Simulation summary

We ran r²SCAN+rVV10 on Na3BN2 in C2/m and found that its ε(0) is 10.6.
When Er3CuSiS7 in P63, no. 173 is calculated with r2SCAN meta-GGA, the ε(0) is 15.1.